solid Fe(C16H22Si2) (C16H22Si2 has SMILES C=C([Si](C)(C)[c-]1cccc1)[Si](C)(C)[c-]1cccc1), molecular crystal, space group P21/c, 4 formula units per primitive cell / rev-vdW-DF2 / mean Fe-C bond length: 2.042 Å / shortest intermolecular C-H contact: 2.60 Å / shortest intermolecular Si-H contact: 3.25 Å / shortest intermolecular H-H contact: 2.27 Å / shortest intermolecular Fe-C contact: 4.29 Å